crystal & case & theory & remark & result \\
\hline
rutile cell of 8 TiO2 formula units with 2 Ti replaced with La and 1 O atom removed & lowest arrangement found, (001) film at 0% biaxial strain, space group P1 & LDA & not checked against measurements; the rutile cell is partly reconstructed & strain-induced energy change ΔE from the zero-stress state 0.0 meV per formula unit; ⟨σ_∥⟩ (tension positive) 0.0 GPa \\
niobium cluster (n = 3) on a monolayer MoS2 support & unreacted with the surface & r2SCAN+rVV10 & this method missed its lab check; rests on an intact structure that is metastable against reacting with the surface & energy of the heaped or upright form less the flat-lying form 2.00 eV \\